r2SCAN gives IrAlO4 [I41md, No. 109] an average DOS within approximately ±0.4 eV of the Fermi level of 0.305 states/eV per atom.